Computed values

With AM05, we obtain for Ni2CoFe4 (space group R-3m) (remark: doubtful: it includes the strain energy of another functional's geometry) a formation energy of 0.1 eV/atom.